Calculated properties

Compound, Symmetry, Case, Method, Remark, Result
reaction Pt(CH3)(cod)* → Pt(cod)* + CH3* on Si-terminated PtSi(011) (axes b < a < c), -, "cod: 1,5-cyclooctadiene", optB88-vdW//rev-vdW-DF2, this method puts whole depositions too far uphill, reaction energy (each species adsorbed separately) -1.31 eV
h-BN, P63/mmc, "interstitial H next to interstitial H, at the measured lattice, charge +1, spin 1/2, about Cs symmetry, nucleus: N with 3 B at 1.44 to 1.46 Å, 2.16 Å from the atom with the most spin, mean of 2 alike", DD-PBE0 on HSE06 geometries, this charge is never the stable one, isotropic ¹⁴N hyperfine coupling a 11.4 MHz; axial ¹⁴N hyperfine coupling b (A∥ = a + 2b) 8.13 MHz; quadrupole coupling eQVzz/h of ¹⁴N 0.78 MHz; net spin on the atom (in its Voronoi cell) 0.147 electrons